Formula  Symmetry  System  Functional  Remark  Result
cubic Y2O3  Ia-3  Ni on Y's site, in its lowest form at each charge  HSE  the supercell may bias an open shell's anisotropy; not checked against measurements  lowest principal value of the elastic dipole (positive if it expands the crystal) (charge -1, Fermi level at the valence band top) -7.7 eV; middle principal value of the elastic dipole (positive if it expands the crystal) (charge -1, Fermi level at the valence band top) -7.7 eV; highest principal value of the elastic dipole (positive if it expands the crystal) (charge -1, Fermi level at the valence band top) -3.5 eV
o-HfO2  Pca21  Cu_i defect, lowest-energy structure on the migration pathway  GGA-PBEsol  not checked against measurements  lowest principal value of the elastic dipole (positive if it expands the crystal) (charge +1, Fermi level at the valence band top) 9.5 eV; middle principal value of the elastic dipole (positive if it expands the crystal) (charge +1, Fermi level at the valence band top) 10.2 eV; highest principal value of the elastic dipole (positive if it expands the crystal) (charge +1, Fermi level at the valence band top) 15.4 eV
wurtzite GaN  P63mc  B on Ga's site next to Li on Ga's site, in its lowest form at each charge  HSE  not checked against measurements  lowest principal value of the elastic dipole (positive if it expands the crystal) (charge -1, Fermi level at the valence band top) -15.3 eV; middle principal value of the elastic dipole (positive if it expands the crystal) (charge -1, Fermi level at the valence band top) -12.7 eV; highest principal value of the elastic dipole (positive if it expands the crystal) (charge -1, Fermi level at the valence band top) -11.0 eV
monoclinic Ga2O3  -  O_i–O_i complex, ground-state structure at each charge state q  r²SCAN  not checked against measurements  lowest principal value of the elastic dipole (positive if it expands the crystal) (charge 0) 6.9 eV; middle principal value of the elastic dipole (positive if it expands the crystal) (charge 0) 13.2 eV; highest principal value of the elastic dipole (positive if it expands the crystal) (charge 0) 43.5 eV
4H-SiC  -  Os_Si defect, ground-state structure at each charge state q  r²SCAN  not checked against measurements  lowest principal value of the elastic dipole (positive if it expands the crystal) (charge +1, Fermi level at the valence band top) 4.1 eV; middle principal value of the elastic dipole (positive if it expands the crystal) (charge +1, Fermi level at the valence band top) 9.6 eV; highest principal value of the elastic dipole (positive if it expands the crystal) (charge +1, Fermi level at the valence band top) 11.0 eV
C  Fd-3m  N on C's site next to a vacancy of C, in its lowest form at each charge  r²SCAN  -  lowest principal value of the elastic dipole (positive if it expands the crystal) (charge 0) -7.2 eV; middle principal value of the elastic dipole (positive if it expands the crystal) (charge 0) 0.2 eV; highest principal value of the elastic dipole (positive if it expands the crystal) (charge 0) 8.3 eV
monoclinic ZrO2  P21/c  interstitial Ag, in the lowest form on its migration path  r²SCAN  a rival form or path lies close; not checked against measurements  lowest principal value of the elastic dipole (positive if it expands the crystal) (charge +1, Fermi level at the valence band top) 7.5 eV; middle principal value of the elastic dipole (positive if it expands the crystal) (charge +1, Fermi level at the valence band top) 14.3 eV; highest principal value of the elastic dipole (positive if it expands the crystal) (charge +1, Fermi level at the valence band top) 17.9 eV
C54 TiSi2  -  He_i defect, lowest-energy structure on the migration pathway  RPBE  a rival form or path lies close; not checked against measurements  lowest principal value of the elastic dipole (positive if it expands the crystal) 7.6 eV; middle principal value of the elastic dipole (positive if it expands the crystal) 9.9 eV; highest principal value of the elastic dipole (positive if it expands the crystal) 12.3 eV
diamond cubic Si  -  C_i–As_Si complex, ground-state structure at each charge state q  HSE  -  lowest principal value of the elastic dipole (positive if it expands the crystal) (charge +1, Fermi level at the valence band top) -4.0 eV; middle principal value of the elastic dipole (positive if it expands the crystal) (charge +1, Fermi level at the valence band top) 5.7 eV; highest principal value of the elastic dipole (positive if it expands the crystal) (charge +1, Fermi level at the valence band top) 16.5 eV
InGaZnO4  P2/m  V_O–Zn_Ga complex, cation-ordered phase, lowest-total-energy configuration at each defect charge  DD-r²SCAN  not checked against measurements  lowest principal value of the elastic dipole (positive if it expands the crystal) (charge +1, Fermi level at the valence band top) 3.5 eV; middle principal value of the elastic dipole (positive if it expands the crystal) (charge +1, Fermi level at the valence band top) 4.6 eV; highest principal value of the elastic dipole (positive if it expands the crystal) (charge +1, Fermi level at the valence band top) 8.3 eV
low quartz (SiO2)  -  Nb_Si defect, ground-state structure at each charge state q  HSE  not checked against measurements  lowest principal value of the elastic dipole (positive if it expands the crystal) (charge +1, Fermi level at the valence band top) -0.4 eV; middle principal value of the elastic dipole (positive if it expands the crystal) (charge +1, Fermi level at the valence band top) 3.2 eV; highest principal value of the elastic dipole (positive if it expands the crystal) (charge +1, Fermi level at the valence band top) 5.4 eV
HfZrO4  Pc  S_O defect, ordered phase of the alloy, minimum-energy defect configuration at each q  r²SCAN  not checked against measurements  lowest principal value of the elastic dipole (positive if it expands the crystal) (charge +2, Fermi level at the valence band top) 7.7 eV; middle principal value of the elastic dipole (positive if it expands the crystal) (charge +2, Fermi level at the valence band top) 23.0 eV; highest principal value of the elastic dipole (positive if it expands the crystal) (charge +2, Fermi level at the valence band top) 25.4 eV
c-In2O3  -  Mn_In defect, ground-state structure at each charge state q  r²SCAN  the supercell may bias an open shell's anisotropy; not checked against measurements  lowest principal value of the elastic dipole (positive if it expands the crystal) (charge 0) -9.8 eV; middle principal value of the elastic dipole (positive if it expands the crystal) (charge 0) -6.2 eV; highest principal value of the elastic dipole (positive if it expands the crystal) (charge 0) -3.0 eV
alpha-quartz GeO2  P3121  F on O's site next to interstitial H, in its lowest form at each charge  r²SCAN  the pair may not be bound; not checked against measurements  lowest principal value of the elastic dipole (positive if it expands the crystal) (charge +2, Fermi level at the valence band top) -4.7 eV; middle principal value of the elastic dipole (positive if it expands the crystal) (charge +2, Fermi level at the valence band top) 0.0 eV; highest principal value of the elastic dipole (positive if it expands the crystal) (charge +2, Fermi level at the valence band top) 3.7 eV
hexagonal La2O3  P-3m1  Fe_La defect, ground-state structure at each charge state q  HSE  the supercell may bias an open shell's anisotropy; not checked against measurements  lowest principal value of the elastic dipole (positive if it expands the crystal) (charge +1, Fermi level at the valence band top) -7.3 eV; middle principal value of the elastic dipole (positive if it expands the crystal) (charge +1, Fermi level at the valence band top) -5.3 eV; highest principal value of the elastic dipole (positive if it expands the crystal) (charge +1, Fermi level at the valence band top) 2.5 eV
Ge-I  -  F_i–P_Ge complex, ground-state structure at each charge state q  DD-r²SCAN  -  lowest principal value of the elastic dipole (positive if it expands the crystal) (charge 0) 1.3 eV; middle principal value of the elastic dipole (positive if it expands the crystal) (charge 0) 1.3 eV; highest principal value of the elastic dipole (positive if it expands the crystal) (charge 0) 2.2 eV
HfSiO4  I41/amd  V_Si–P_Si complex, ground-state structure at each charge state q  r²SCAN  the supercell may bias an open shell's anisotropy; not checked against measurements  lowest principal value of the elastic dipole (positive if it expands the crystal) (charge 0) -10.1 eV; middle principal value of the elastic dipole (positive if it expands the crystal) (charge 0) 3.8 eV; highest principal value of the elastic dipole (positive if it expands the crystal) (charge 0) 8.1 eV
beta-Si3N4  P63/m  Hg on Si's site, in its lowest form at each charge  DD-r²SCAN  the supercell may bias an open shell's anisotropy; not checked against measurements  lowest principal value of the elastic dipole (positive if it expands the crystal) (charge 0) 17.6 eV; middle principal value of the elastic dipole (positive if it expands the crystal) (charge 0) 29.8 eV; highest principal value of the elastic dipole (positive if it expands the crystal) (charge 0) 33.4 eV
wurtzite AlN  P63mc  interstitial Au, in the lowest form on its migration path  HSE  not checked against measurements  lowest principal value of the elastic dipole (positive if it expands the crystal) (charge +1, Fermi level at the valence band top) 16.2 eV; middle principal value of the elastic dipole (positive if it expands the crystal) (charge +1, Fermi level at the valence band top) 20.1 eV; highest principal value of the elastic dipole (positive if it expands the crystal) (charge +1, Fermi level at the valence band top) 39.6 eV
hcp Ru  P63/mmc  Nb on Ru's site  r²SCAN  the same calculation in PBEsol missed its lab check  lowest principal value of the elastic dipole (positive if it expands the crystal) 7.9 eV; middle principal value of the elastic dipole (positive if it expands the crystal) 7.9 eV; highest principal value of the elastic dipole (positive if it expands the crystal) 10.1 eV
Rh  Fm-3m  V_Rh–Ni_Rh complex, lowest-energy structure on the migration pathway  GGA-PBEsol  this method missed its lab check  lowest principal value of the elastic dipole (positive if it expands the crystal) -14.0 eV; middle principal value of the elastic dipole (positive if it expands the crystal) -13.9 eV; highest principal value of the elastic dipole (positive if it expands the crystal) -12.1 eV
sphalerite (ZnS)  -  H_i defect, ground-state structure at each charge state q  r²SCAN  not checked against measurements  lowest principal value of the elastic dipole (positive if it expands the crystal) (charge -1, Fermi level at the valence band top) 0.2 eV; middle principal value of the elastic dipole (positive if it expands the crystal) (charge -1, Fermi level at the valence band top) 1.9 eV; highest principal value of the elastic dipole (positive if it expands the crystal) (charge -1, Fermi level at the valence band top) 3.0 eV
sinoite (Si2N2O)  -  H_i–V_O complex, ground-state structure at each charge state q  DD-r²SCAN  not checked against measurements  lowest principal value of the elastic dipole (positive if it expands the crystal) (charge -1, Fermi level at the valence band top) -11.8 eV; middle principal value of the elastic dipole (positive if it expands the crystal) (charge -1, Fermi level at the valence band top) -2.2 eV; highest principal value of the elastic dipole (positive if it expands the crystal) (charge -1, Fermi level at the valence band top) 1.3 eV